Calculated properties

orthorhombic Pd14CuBi intermetallic (Amm2, #38), neutral Cu_{Pd} center (site 2 of 7), 32-atom cell, μ_i = μ_i(pure element)
functional: r²SCAN+SOC
formation energy: -0.25 eV

hexagonal Ag3Zn3In intermetallic (P6_3/m, #176)
functional: rev-vdW-DF2
remark: doubtful: it includes the strain energy of another functional's geometry
formation energy: -0.02 eV per atom

rhombohedral Ge4Se4SnTe (R3m, #160), (11-20) face, 8.0 Å slab
functional: r²SCAN
electron affinity: 4.05 eV

monoclinic Pd3AgZn intermetallic (C2/m, #12)
functional: HSE
computed band gap: 0.00 eV